DFT results

When gaseous TaBr (name: tantalum monobromide) is calculated with CCSD(T)//ωB97X-D3(BJ) (remark: not checked against measurements; a ground state's spin is unsure; not a one-electron transition, so may not be a spectrum's first strong band), the electron affinity (vertical) is 1.15 eV. When gaseous CrOCl4 (name: tetrachlorooxochromium) is calculated with B2GP-PLYP-D3(BJ)//ωB97X-D3(BJ) (remark: not checked against measurements; the double hybrid and the other functionals disagree; spin-contaminated; an electronic state is unsure; not a one-electron transition, so may not be a spectrum's first strong band), the electron affinity (vertical) is 3.18 eV. We ran B2GP-PLYP-D3(BJ)//ωB97X-D3(BJ) on gaseous CoCl(CO)3 (name: tricarbonylchlorocobalt) (remark: not checked against measurements; the double hybrid and the other functionals disagree; a ground state's spin is unsure) and found that its electron affinity (vertical) is 0.16 eV. We ran B2GP-PLYP-D3(BJ)//ωB97X-D3(BJ) on gaseous BCl2I (name: dichloroiodoborane) (remark: not checked against measurements) and found that its electron affinity (vertical) is 0.17 eV, its electron affinity (adiabatic) is 0.77 eV and its anion vertical electron detachment energy (VEDE) is 1.82 eV. When gaseous LaF (name: lanthanum monofluoride) is calculated with PBE0-D3(BJ)//ωB97X-D3(BJ) (remark: not checked against measurements), the electron affinity (vertical) is 0.77 eV, the electron affinity (adiabatic) is 0.74 eV and the anion vertical electron detachment energy (VEDE) is 0.84 eV. When gaseous IrCl(OH) (name: chloro(hydroxo)iridium) is calculated with CCSD(T)//ωB97X-D3(BJ) (remark: not checked against measurements), the electron affinity (vertical) is 2.38 eV, the electron affinity (adiabatic) is 2.58 eV and the anion vertical electron detachment energy (VEDE) is 2.69 eV. We ran B2GP-PLYP-D3(BJ)//ωB97X-D3(BJ) on gaseous MoO2ClI (name: chloroiododioxomolybdenum) (remark: not checked against measurements; probably a little low, as the bonds to iodine come out too short) and found that its electron affinity (vertical) is 1.80 eV and its anion vertical electron detachment energy (VEDE) is 2.70 eV. We ran CCSD(T)//ωB97X-D3(BJ) on gaseous FeCp (name: (cyclopentadienyl)iron) (remark: not checked against measurements; a ground state's spin is unsure) and found that its electron affinity (vertical) is 0.66 eV and its electron affinity (adiabatic) is 0.77 eV. When gaseous CoF(CO)3 (name: tricarbonylfluorocobalt) is calculated with r2SCAN-D4//ωB97X-D3(BJ) (remark: not checked against measurements; the double hybrid and the other functionals disagree; a ground state's spin is unsure), the electron affinity (vertical) is 1.32 eV. When gaseous Nb(NH2)2 (name: diamidoniobium) is calculated with B2GP-PLYP-D3(BJ)//ωB97X-D3(BJ) (remark: not checked against measurements; spin-contaminated), the electron affinity (vertical) is 0.23 eV, the electron affinity (adiabatic) is 0.34 eV and the anion vertical electron detachment energy (VEDE) is 0.32 eV. We ran PBE0-D3(BJ)//ωB97X-D3(BJ) on gaseous Cu(hfac)(vtms) (name: (hexafluoroacetylacetonato)(vinyltrimethylsilane)copper) (remark: not checked against measurements) and found that its electron affinity (vertical) is 0.91 eV, its electron affinity (adiabatic) is 1.44 eV and its anion vertical electron detachment energy (VEDE) is 1.85 eV. We ran ωB97M-V//ωB97X-D3(BJ) on gaseous Rh(CO)(N2) (name: carbonyl(dinitrogen)rhodium) (remark: not checked against measurements; unsure, as CCSD(T) disagrees) and found that its electron affinity (vertical) is 0.98 eV, its electron affinity (adiabatic) is 1.13 eV and its anion vertical electron detachment energy (VEDE) is 1.60 eV.